Computed values

According to PBE0-D3(BJ)/SMD//B3LYP-D4 with no outer waters, the aqueous conversion of [Hf(C3H4O3)(H2O)6]²⁺ (dodecahedral, singlet, ligand bound by 1 alcohol O and 1 carboxyl O) to [Hf(C3H5O3)(OH)(H2O)5]²⁺ (dodecahedral, singlet, ligand bound by 1 alcohol OH and 1 carboxyl O, protonated at coordinated alcohol O) (balanced by liquid water; ligand, in any protonation state: L-lactate) (remark: not checked against measurements) has a standard Gibbs energy change at 25 °C of 6.8 kJ mol⁻¹.
At the ωB97M-V/SMD//B3LYP-D4 with 12 explicit outer waters and a learned potential's vibrations level, the aqueous conversion of [Sn(C2H4NO2)(OH)(H2O)] (seesaw, singlet, ligand bound by 1 amine N and 1 carboxyl O) to [Sn(C2H4NO2)(OH)] (trigonal pyramidal, singlet, ligand bound by 1 amine N and 1 carboxyl O) (balanced by liquid water; ligand, in any protonation state: glycinate) (remark: not checked against measurements; unsure by about 10 kJ/mol) shows a standard Gibbs energy change at 25 °C of 12.0 kJ mol⁻¹.
According to ωB97M-V/SMD//B3LYP-D4 with 12 explicit outer waters and a learned potential's vibrations, the aqueous conversion of [Zn(CH2N5)(OH)(H2O)3] (trigonal bipyramidal, singlet, ligand bound by 1 ring N) to [Zn(CH2N5)(OH)(H2O)4] (octahedral, singlet, ligand bound by 1 ring N) (balanced by liquid water; ligand, in any protonation state: 5-aminotetrazolate) (remark: not checked against measurements; unsure by about 10 kJ/mol) has a standard Gibbs energy change at 25 °C of 6.0 kJ mol⁻¹.
At the PBE0-D3(BJ)/SMD//B3LYP-D4 with no outer waters level, the aqueous conversion of [La(C2HO4)(H2O)7]²⁺ (capped square antiprismatic, singlet, ligand bound by 2 carboxyl O, protonated at carboxyl O) to [La(C2HO4)(H2O)8]²⁺ (capped square antiprismatic, singlet, ligand bound by 1 carboxyl O, protonated at carboxyl O) (balanced by liquid water; ligand, in any protonation state: oxalate) (remark: not checked against measurements) shows a standard Gibbs energy change at 25 °C of 8.5 kJ mol⁻¹.
At the PBE0-D3(BJ)/SMD//B3LYP-D4 with no outer waters level, the aqueous conversion of [Bi(C2H3N3)2(H2O)6]³⁺ (square antiprismatic, singlet, ligand bound by 2 ring N, protonated at ring N ×2) to [Bi(C2H3N3)2(H2O)5]³⁺ (pentagonal bipyramidal, singlet, ligand bound by 2 ring N, protonated at ring N ×2) (balanced by liquid water; ligand, in any protonation state: 1,2,4-triazole) (remark: not checked against measurements) shows a standard Gibbs energy change at 25 °C of 5.5 kJ mol⁻¹.
At the ωB97M-V/SMD//B3LYP-D4 with no outer waters level, the aqueous conversion of [Sn(C6H4O2)2(H2O)2] (distorted octahedral, singlet, ligand bound by 4 phenolic O) to [Sn(C6H4O2)(C6H5O2)(OH)(H2O)2] (octahedral, singlet, ligand bound by 3 phenolic O, protonated at phenolic O) (balanced by liquid water; ligand, in any protonation state: catecholate) (remark: not checked against measurements) shows a standard Gibbs energy change at 25 °C of 14.3 kJ mol⁻¹.
According to ωB97M-V/SMD//B3LYP-D4 with no outer waters, the aqueous conversion of [Zr(P2O7)(H2O)6] (square antiprismatic, singlet, ligand bound by 2 phosphoryl O) to [Zr(HP2O7)(OH)(H2O)4] (pentagonal bipyramidal, singlet, ligand bound by 2 phosphoryl O, protonated at phosphoryl O) (balanced by liquid water; ligand, in any protonation state: pyrophosphate) (remark: not checked against measurements) has a standard Gibbs energy change at 25 °C of -18.1 kJ mol⁻¹.
According to ωB97M-V/SMD//B3LYP-D4 with no outer waters, the aqueous conversion of [La(C2H5O7P2)(H2O)5] (distorted dodecahedral, singlet, ligand bound by 3 phosphoryl O, protonated at alcohol O and phosphoryl O) to [La(C2H5O7P2)(H2O)6] (dodecahedral, singlet, ligand bound by 2 phosphoryl O, protonated at alcohol O and phosphoryl O) (balanced by liquid water; ligand, in any protonation state: 1-hydroxyethane-1,1-diphosphonate) (remark: not checked against measurements) has a standard Gibbs energy change at 25 °C of 12.3 kJ mol⁻¹.
According to ωB97M-V/SMD//B3LYP-D4 with no outer waters, the aqueous conversion of [Sr(C2HO4)(H2O)6]⁺ (dodecahedral, singlet, ligand bound by 2 carboxyl O, protonated at carboxyl O) to [Sr(C2HO4)(H2O)7]⁺ (dodecahedral, singlet, ligand bound by 1 carboxyl O, protonated at carboxyl O) (balanced by liquid water; ligand, in any protonation state: oxalate) (remark: not checked against measurements) has a standard Gibbs energy change at 25 °C of 18.4 kJ mol⁻¹.
At the LC-ωPBE-D3(BJ)/SMD//B3LYP-D4 with no outer waters level, the aqueous conversion of [Fe(C3H2O4)2(H2O)2]²⁻ (octahedral, quintet, ligand bound by 4 carboxyl O) to [Fe(C3H2O4)2]²⁻ (tetrahedral, quintet, ligand bound by 4 carboxyl O) (balanced by liquid water; ligand, in any protonation state: malonate) (remark: not checked against measurements) shows a standard Gibbs energy change at 25 °C of 5.9 kJ mol⁻¹.
According to ωB97M-V/SMD//B3LYP-D4 with no outer waters, the aqueous conversion of [Fe(H3SiO4)2(H2O)4] (octahedral, quintet, ligand bound by 2 O, protonated at O ×6) to [Fe(H3SiO4)2(H2O)2] (tetrahedral, quintet, ligand bound by 2 O, protonated at O ×6) (balanced by liquid water; ligand, in any protonation state: silicate) (remark: not checked against measurements) has a standard Gibbs energy change at 25 °C of -3.7 kJ mol⁻¹.
At the LC-ωPBE-D3(BJ)/SMD//B3LYP-D4 with no outer waters level, the aqueous conversion of [NbO(C3H2O4)(C3H3O4)(H2O)2] (distorted pentagonal bipyramidal, singlet, ligand bound by 4 carboxyl O, protonated at carboxyl O) to [NbO(C3H3O4)(C3H4O4)(OH)2] (octahedral, singlet, ligand bound by 3 carboxyl O, protonated at carboxyl O ×3) (balanced by liquid water; ligand, in any protonation state: malonate) (remark: not checked against measurements) shows a standard Gibbs energy change at 25 °C of 2.6 kJ mol⁻¹.